Computed values

A Gd_Cd center in CdSiP2 chalcopyrite (1 out of 8) was studied in DFT (PBEsol) (remark: doubtful), where its net magnetic moment of the simulation cell (spin only) equals 7.325 Bohr magnetons and its largest on-site spin moment equals 6.922 Bohr magnetons.
La3Pt2NiZnSn2 (110) in Amm2 (t_film = 7.8 Å) was studied in vdW-DF2 (remark: doubtful: the average over energy may be far from the value at the Fermi level itself, and can even change the other way), where its electronic DOS in a window of about ±0.2 eV centered on the Fermi energy equals 0.616 states/eV per atom.
The (110) surface of Sr3CaZn2 in P4/mmm (8.2 Å film) was studied in r2SCAN+SOC, where its E_surf equals 0.53 J/m2.
Within DFT (r2SCAN), a neutral Cr_Ni center (next to 4 Cr and 8 Ni) in CrFeNi6 in P4/mmm (32-atom cell, μi = μi(pure element)) (remark: doubtful) is found to have a formation enthalpy of 0.04 eV.
Within SCAN+rVV10, Hf2TaSe6 in R-3 is found to have an electronic DOS in a window of about ±0.4 eV centered on the Fermi energy of 0.372 states/eV per atom.
Within DFT-LDA, TaNiPdAu in F222 is found to have an electronic DOS in a window of about ±0.4 eV centered on the Fermi energy of 0.676 states/eV per atom.
Within DFT (PBEsol), Sr2Pt2Al3 (001) in C2/m (t_film = 12.9 Å) is found to have a theoretical bandgap energy of 0.00 eV.
CaTi2O4 in Cmcm was studied in PBEsol+DMFT, where its maximum dynamically screened moment of a d shell in the paramagnetic state equals 0.232 Bohr magnetons and its maximum equal-time d-shell moment equals 1.335 Bohr magnetons.
Within PET-MAD-S 1.6 (machine-learned potential), Al7P4As3 in R3 is found to have a G_VRH of 43.97 GPa, a VRH-averaged elastic modulus E of 110.0 GPa, a single-crystal elastic constant C11 of 140.6 GPa, a single-crystal elastic constant C12 of 44.58 GPa, a single-crystal elastic constant C13 of 35.27 GPa and a single-crystal elastic constant C33 of 150.9 GPa.
Within HSE12s, Fe5Si (11-20) in P-3m1 (t_film = 3.9 Å) is found to have an electronic DOS in a window of about ±0.2 eV centered on the Fermi energy of 0.305 states/eV per atom, a spin polarization near the Fermi level of -19.02 % and a largest on-site spin moment of 3.220 Bohr magnetons.
CdSnZn2Te4 (100) in I-4 (t_film = 9.8 Å) was studied in hybrid DFT (HSE06), where its VBM depth below vacuum equals 5.56 eV.
DyTi2Ga4 in I4/mmm was studied in DFT (PBEsol), where its volume per atom equals 17.1 Å^3/atom.